First-principles data

Compound & Symmetry & Theory & Remark & Magnetic moment [μB/atom] \\
\hline
rhombohedral Sr₃Ti₂Ta₂O₁₂ & #155 & r2SCAN & - & 0.00 \\
rhombohedral Sr₂AsI & #166 & r2SCAN+rVV10 & - & 0.00 \\
rhombohedral cesium tin fluoride (CsSnF₃) & #160 & r2SCAN+rVV10 & - & 0.00 \\
trigonal lithium aluminum disulfide (LiAlS₂) & #156 & r2SCAN+rVV10 & - & 0.00 \\
hexagonal ScGa₂ & #191 & r2SCAN & - & 0.00 \\
cubic rubidium hexaiodotellurate & - & r2SCAN+rVV10 & - & 0.00 \\
rhombohedral NaAs₄O₆Cl & #160 & vdW-DF3-opt2 & - & 0.00 \\
trigonal ordered CaMg₁.₅Zn₀.₅N₂ & #164 & r2SCAN & - & 0.00 \\
orthorhombic perovskite neodymium gallate & - & r2SCAN & 4f moments left out & 0.00 \\
tetragonal BaCuSb & #129 & r2SCAN & - & 0.00 \\
InSiAsO6 & P312 & r2SCAN & - & 0.00 \\
Ti₂AlN MAX phase & - & r2SCAN+rVV10 & - & 0.00 \\
monoclinic Na₅TeCl₃ & #8 & r2SCAN+rVV10 & - & 0.00 \\
rock-salt BaTe & Fm-3m & r2SCAN+rVV10 & - & 0.00 \\
KNa2Sc2O4F & R-3m & BEEF-vdW & - & 0.00 \\
rhombohedral NaCuNb₂S₄ & #166 & r2SCAN & - & 0.00 \\
PbAl12O19 & P63/mmc & r2SCAN & - & 0.00 \\
tetragonal LiGaSi₂N₄ & #82 & r2SCAN & - & 0.00 \\
BaPdTeO6 & P312 & r2SCAN+rVV10 & - & 0.00 \\
orthorhombic CaPdH & #63 & r2SCAN & - & 0.00 \\
NaBa3Nd8Pd4O20 & I4 & r2SCAN & 4f moments left out; the magnetic order is undecided & 0.03 \\
cubic Re₃Ge₃As₄ & #229 & r2SCAN & - & 0.00 \\
tetragonal LaTiRh & #129 & r2SCAN & - & 0.00 \\
tetragonal Ca₂Pd₂H & #139 & r2SCAN & - & 0.00 \\